2H-MoTe2 (P63/mmc) with a substitutional Br_Te density of 4.1×10²⁰ cm⁻³ (1.56% of the Te sublattice), bulk layered material, dopants in the neutral charge state, periodically repeated, pristine-host r2SCAN+rVV10 cell parameters, 3m point symmetry at the dopant site by r2SCAN+rVV10 (remark: not checked against measurements; another form is close in energy, and other methods may prefer it) => average Br nearest-neighbor distance 2.622 angstrom, off-centre displacement of bromine 0.14 angstrom, average nearest-neighbor distance of the replaced atom in the undoped crystal 2.722 angstrom